Simulation summary

gadolinium monotelluride (space group Fm3̄m) / PBE / volume 30.6 Å³/atom
BaCo₂O₄ (space group P2₁2₁2₁) / r²SCAN+U / largest atomic moment 2.72 μB / magnetisation 0.00 T / lead of parallel spins over the best other order -267 meV per magnetic atom